DFT results

Calculations on LiTaO$_{3}$ (space group P4/mbm, No. 127) with LDA yield an enthalpy of formation of -2.94 eV atom⁻¹. In experiments on LiTaO3 (hexagonal, R3c), the formation enthalpy is -2.9418 eV/atom (298 K).
With PBE, we obtain for CdMgSeTe (space group P4/mmm, No. 123) an enthalpy of formation of -0.64 eV atom⁻¹.